DFT results

ZrO2, (100) film, about 10 Å thick, with S for the outermost O by revPBE => CBM depth below vacuum 4.98 eV
InBP$_{2}$ [P3m1, trigonal], (11$\bar{2}$0) surface plane, film thickness 3.7 Å by WC => CBM depth below vacuum 4.46 eV
GaAl$_{2}$As$_{3}$ [Imm2, orthorhombic], (0 1 0) surface plane, film thickness 18.1 Å by DFT-PBE => CBM depth below vacuum 4.21 eV
Al$_{2}$CTe [R3m, rhombohedral], (11$\bar{2}$0) surface plane, film thickness 3.6 Å by WC => CBM depth below vacuum 3.46 eV
ScInN$_{2}$ [P4/mmm, tetragonal], (1 1 0) surface plane, film thickness 6.8 Å by DFT-HSE06 => CBM depth below vacuum 3.58 eV
GaP [R$\bar{3}$m, rhombohedral], (11$\bar{2}$0) surface plane, film thickness 5.8 Å by PBE+D3(BJ) => CBM depth below vacuum 4.76 eV; vs observed: GaP (F-43m): electron affinity = 3.75 eV
SnSSe [C2/m, monoclinic], ultrathin sheet, thickness of 2 layers by TPSS => CBM depth below vacuum 5.27 eV
Bi$_{2}$BrI$_{3}$Cl$_{2}$, ultrathin sheet by PBE+D3(BJ) (remark: doubtful) => CBM depth below vacuum 4.02 eV
bulk Janus 3R-MoSSe, ultrathin sheet, thickness of 4 layers by DFT (LDA) (remark: doubtful) => CBM depth below vacuum 4.02 eV
MgSnAs$_{2}$ [R3m, rhombohedral], (11$\bar{2}$0) surface plane, film thickness 6.4 Å by DFT-r2SCAN => CBM depth below vacuum 5.05 eV
geikielite (MgTiO$_{3}$) [R$\bar{3}$, rhombohedral], (0001) surface plane, film thickness 4.6 Å by DFT-PBEsol => CBM depth below vacuum 1.55 eV
ZnGeCl$_{6}$ [C2, monoclinic], ultrathin sheet, thickness of 2 layers by PBEsol+D3(BJ) => CBM depth below vacuum 5.07 eV
LuYO3 [P3m1], (11-20) surface, 3.6 Å film by BLYP => CBM depth below vacuum 1.21 eV
tetragonal scheelite BiVO$_{4}$ [I4$_{1}$/a, tetragonal], (0 0 1) surface plane, film thickness 11.6 Å by optB86b-vdW => CBM depth below vacuum 5.17 eV
GaAlO3 [R-3], (10-11) surface, 8.1 Å film by DFT-PBEsol => CBM depth below vacuum 4.51 eV
Na$_{2}$MnCl$_{4}$ [Pbam, orthorhombic], (0 1 0) surface plane, film thickness 5.9 Å by DFT-PBEsol => CBM depth below vacuum 3.28 eV